Sb5AlP6 (Pm, no. 6); DFT-PBE; mean distance between the antimony site and the 4 closest atoms: 2.748 Å
In7AlSb7As (Pm, no. 6); DFT (r2SCAN); mean distance between the antimony site and the 4 closest atoms: 2.810 Å